Relaxed structures from a DFT study of F at the Σ5 (310)[001] symmetric tilt grain boundary in fcc Au

They can include metastable forms and reference structures, such as a clean host or a free molecule. Learned potentials proposed many of the starting structures, and made any amorphous part.

A slab (Au74), relaxed in r2SCAN with the first 13 atoms held:
74
Lattice="4.1245 6.5214 0 -4.1245 6.5214 0 0 0 36.54" pbc="T T F"
Au -1.081 7.122 14.094
Au 3.123 7.103 14.099
Au 1.027 2.547 14.554
Au 1.032 8.751 14.861
Au -1.549 4.609 15.233
Au -0.486 11.129 15.25
Au 1.041 4.746 16.232
Au -3.088 6.739 16.375
Au -0.86 2.296 16.656
Au -1.196 8.816 16.657
Au 1.034 7.236 17.334
Au -1.137 5.313 17.918
Au 3.206 5.315 17.925
Au -1.038 9.879 6.421
Au 1.229 5.38 6.945
Au -3.282 5.363 6.967
Au -1.027 6.956 7.449
Au -1.016 4.005 7.505
Au 3.104 7.331 7.533
Au 1.137 2.459 8.104
Au 0.943 8.988 8.077
Au -1.046 11.119 8.923
Au -3.053 6.526 9.514
Au 1.009 6.559 9.504
Au -1.015 2.199 10.009
Au -1.012 8.494 10.149
Au 1.047 10.439 10.687
Au 1.033 3.977 10.779
Au -0.983 5.866 11.351
Au 3.029 5.933 11.404
Au -3.132 7.917 11.963
Au 1.043 7.854 12.106
Au -1.068 3.274 12.732
Au -0.989 9.773 12.802
Au -3.093 5.338 13.099
Au 1.015 5.265 13.463
Au 1.034 9.824 18.419
Au 1.035 3.226 18.586
Au -1.046 7.831 19.27
Au 3.114 7.832 19.271
Au -3.087 5.889 19.858
Au 1.032 5.869 19.87
Au -1.045 3.934 20.485
Au -1.011 10.46 20.485
Au 1.037 1.979 21.175
Au 1.031 8.518 21.17
Au -1.025 6.535 21.847
Au 3.093 6.535 21.834
Au 1.022 4.596 22.468
Au 1.047 11.115 22.482
Au -1.026 2.65 23.103
Au -1.031 9.166 23.106
Au -3.084 7.216 23.776
Au 1.029 7.218 23.778
Au 3.097 5.225 24.408
Au -1.028 5.255 24.477
Au 1.016 3.305 25.074
Au 1.053 9.825 25.084
Au 3.096 7.858 25.691
Au -1.028 7.825 25.784
Au -3.085 5.926 26.397
Au 1.028 5.923 26.396
Au -1.03 10.42 26.997
Au -1.028 4.191 27.152
Au 0.966 2.019 27.583
Au 1.101 8.537 27.588
Au 3.095 6.429 28.267
Au 1.268 4.406 29.134
Au 0.798 10.93 29.131
Au -1.028 8.746 29.476
Au -1.03 2.743 29.596
Au -1.028 5.725 29.753
Au -3.26 7.222 30.045
Au 1.204 7.222 30.051

A slab (Au73F), relaxed in r2SCAN with the first 13 atoms held:
74
Lattice="4.1245 6.5214 0 -4.1245 6.5214 0 0 0 36.54" pbc="T T F"
Au -1.081 7.122 14.094
Au 3.123 7.103 14.099
Au 1.027 2.547 14.554
Au 1.032 8.751 14.861
Au -1.549 4.609 15.233
Au -0.486 11.129 15.25
Au 1.041 4.746 16.232
Au -3.088 6.739 16.375
Au -0.86 2.296 16.656
Au -1.196 8.816 16.657
Au 1.034 7.236 17.334
Au -1.137 5.313 17.918
Au 3.206 5.315 17.925
F 0.008 11.015 5.209
Au -1.064 9.583 6.416
Au -3.116 5.346 6.991
Au -1.124 7.178 7.609
Au 3.122 7.213 7.648
Au 0.977 2.632 8.108
Au 1.103 9.082 8.099
Au -0.984 4.543 8.632
Au -1.12 11.084 8.784
Au 0.993 6.495 9.344
Au -3.082 6.461 9.521
Au -1.052 2.046 10.107
Au -0.993 8.531 10.155
Au 1.01 3.967 10.746
Au 1.025 10.413 10.72
Au -0.957 5.92 11.375
Au 3.008 5.911 11.358
Au -3.113 7.904 11.954
Au 1.048 7.848 12.127
Au -1.06 3.279 12.753
Au -1.011 9.8 12.772
Au -3.097 5.34 13.092
Au 1.019 5.255 13.448
Au 1.033 9.824 18.417
Au 1.033 3.226 18.587
Au -1.048 7.831 19.272
Au 3.112 7.834 19.273
Au -3.089 5.889 19.862
Au 1.031 5.871 19.872
Au -1.048 3.936 20.482
Au -1.012 10.461 20.486
Au 1.037 1.981 21.177
Au 1.029 8.519 21.173
Au 3.091 6.539 21.836
Au -1.026 6.535 21.852
Au 1.02 4.6 22.474
Au 1.045 11.116 22.488
Au -1.026 2.655 23.104
Au -1.034 9.171 23.107
Au -3.086 7.221 23.778
Au 1.028 7.223 23.782
Au 3.096 5.23 24.411
Au -1.031 5.258 24.483
Au 1.016 3.31 25.08
Au 1.051 9.827 25.09
Au 3.095 7.863 25.695
Au -1.029 7.831 25.788
Au -3.085 5.931 26.401
Au 1.025 5.929 26.401
Au -1.032 10.425 27.003
Au -1.029 4.196 27.159
Au 0.964 2.026 27.589
Au 1.101 8.545 27.594
Au 3.095 6.434 28.269
Au 1.269 4.411 29.145
Au 0.796 10.935 29.141
Au -1.029 8.749 29.483
Au -1.03 2.75 29.607
Au -1.029 5.725 29.772
Au -3.261 7.226 30.052
Au 1.204 7.224 30.054

A slab (Au73F), relaxed in r2SCAN with the first 13 atoms held:
74
Lattice="4.1245 6.5214 0 -4.1245 6.5214 0 0 0 36.54" pbc="T T F"
Au -1.081 7.122 14.094
Au 3.123 7.103 14.099
Au 1.027 2.547 14.554
Au 1.032 8.751 14.861
Au -1.549 4.609 15.233
Au -0.486 11.129 15.25
Au 1.041 4.746 16.232
Au -3.088 6.739 16.375
Au -0.86 2.296 16.656
Au -1.196 8.816 16.657
Au 1.034 7.236 17.334
Au -1.137 5.313 17.918
Au 3.206 5.315 17.925
Au -1.027 9.865 6.515
Au -3.127 5.248 7.005
Au 1.082 5.25 6.984
Au -1.02 7.152 7.407
Au 3.105 7.117 7.489
Au 0.928 2.511 7.977
Au 1.16 9.038 7.956
Au -1.01 4.512 8.662
Au -1.043 11.131 8.948
Au -3.025 6.59 9.478
Au 0.982 6.621 9.467
Au -1.026 2.012 10.055
Au -1.019 8.555 10.117
Au 1.074 10.418 10.668
Au 1.003 3.958 10.757
Au -0.976 5.899 11.366
Au 3.014 5.929 11.406
Au -3.108 7.906 11.98
Au 1.026 7.861 12.122
Au -1.064 3.267 12.745
Au -1.005 9.805 12.765
Au -3.094 5.32 13.09
Au 1.007 5.262 13.467
Au 1.032 9.821 18.431
Au 1.037 3.225 18.591
Au -1.047 7.829 19.27
Au 3.113 7.836 19.268
Au -3.089 5.888 19.858
Au 1.032 5.866 19.87
Au -1.046 3.932 20.48
Au -1.012 10.455 20.489
Au 1.037 1.97 21.185
Au 1.027 8.509 21.18
Au -1.028 6.527 21.839
Au 3.091 6.532 21.822
Au 1.024 4.583 22.471
Au 1.04 11.1 22.486
Au -1.028 2.641 23.104
Au -1.035 9.162 23.119
Au -3.084 7.199 23.786
Au 1.02 7.2 23.788
Au 3.093 5.237 24.405
Au -1.032 5.253 24.453
Au 1.035 3.297 25.08
Au 1.025 9.812 25.088
Au 3.091 7.835 25.681
Au -1.034 7.8 25.775
Au -3.115 5.921 26.416
Au 1.047 5.92 26.418
Au -1.033 4.026 27
Au -1.035 10.408 27.038
Au 1.039 1.968 27.59
Au 1.016 8.488 27.596
Au 3.091 6.412 28.456
Au 1.099 4.434 28.896
Au 0.956 10.958 28.896
Au -1.035 2.5 29.541
Au -3.001 7.106 29.931
Au 0.931 7.102 29.932
Au -1.034 5.059 30.41
F -1.038 7.374 31.085
